First-principles data

compound & space group & case & measured & theory & remark & result \\
\hline
Cu$_2$ZnPbS$_2$Se$_2$ & Fmm2, No. 42 & - & - & r2SCAN+SOC & - & mean atomic volume 22.2 Å^3/atom \\
C18H19I2FeN6O3S2 & Cc & - & - & LDA+U & - & max. atomic spin moment m$_s$ 4.154 μ_B \\
B7As3Bi4 & R3m & - & - & DFT (PBEsol) & - & mean atomic volume 17.3 Å^3/atom \\
UPd2Si2 (uranium palladium silicide) & I4/mmm & - & band gap 0 eV (ThCr2Si2 type, a metal, no gap) & PBEsol+SOC & - & theoretical E$_g$ 0.00 eV \\
beta-Ti$_3$Au & Pm-3n, No. 223 & - & - & r2SCAN meta-GGA & - & formation energy from the elements -0.40 eV per atom \\
HfPdFeGa & F-43m & - & - & DFT (PBEsol) & not the ground state & density of states within about 0.2 eV of the Fermi energy 0.471 states/eV per atom; average v$_F$ 3.500 10⁵ m/s; spin polarisation near the Fermi level 48.07 %; G$_{VRH}$ 47.44 GPa; polycrystalline Young's modulus (Hill) 130.6 GPa; elastic stiffness constant C$_{11}$ 209.6 GPa \\
Sr$_4$Au$_3$Sb & I4/mmm, No. 139 & -1% equibiaxial strain in (001) & - & r2SCAN meta-GGA & - & mean atomic volume 28.8 Å^3/atom \\
TaNb$_2$MoW$_{12}$ & Fmmm, No. 69 & external pressure of 16 GPa & - & r2SCAN meta-GGA & - & unit-cell parameter a 6.270 Å; b 8.886 Å; c-axis lattice parameter 17.71 Å; theoretical density 17.97 g cm⁻³; average nearest-neighbor distance 2.700 Å; shortest center-to-vertex distance in the Ta coordination polyhedron 2.718 Å \\
AuGe$_4$ & Ccce, No. 68 & +1.2% equibiaxial strain in (010) & - & r2SCAN meta-GGA & - & mean atomic volume 19.3 Å^3/atom \\
Sr$_2$FeMoS$_6$ & Fm-3m, No. 225 & - & - & r2SCAN+rVV10 & doubtful & density of states within about 0.2 eV of the Fermi energy 0.438 states/eV per atom; spin polarisation near the Fermi level -42.09 %; max. atomic spin moment m$_s$ 3.440 μ_B \\
Au$_2$HgSiS$_3$Se & Cm, No. 8 & in the Ag$_2$HgSiS$_3$Se lattice & - & GW (G0W0 from PBE) & - & theoretical E$_g$ 0.95 eV \\
CuTa4W5 & P4/mmm & - & - & EAM (force field) & - & G$_{VRH}$ 100.5 GPa; polycrystalline Young's modulus (Hill) 264.4 GPa; elastic stiffness constant C$_{11}$ 354.3 GPa; elastic stiffness constant C$_{12}$ 185.9 GPa; elastic stiffness constant C$_{13}$ 184.2 GPa; elastic stiffness constant C$_{33}$ 327.2 GPa \\
MgTiFe$_4$ & F-43m, No. 216 & - & - & r2SCAN+rVV10 & doubtful & total magnetic moment per atom 1.24 μB/atom \\
BaAu$_2$SiS$_3$Se & P1, No. 1 & ordering with P1 symmetry, 50% of pairs unlike & - & HSE06 hybrid DFT & - & unit-cell parameter a 6.353 Å; b 6.476 Å; c-axis lattice parameter 6.548 Å; theoretical density 5.901 g cm⁻³; average nearest-neighbor distance 2.347 Å \\
Y$_3$Ir & Cmcm, No. 63 & external pressure of 8 GPa & - & DFT-LDA & - & density of states within about 0.2 eV of the Fermi energy 1.066 states/eV per atom \\
RbYbS$_2$ & P6$_3$/mmc, No. 194 & - & - & DFT (PBEsol) & - & K$_0$ 49 GPa \\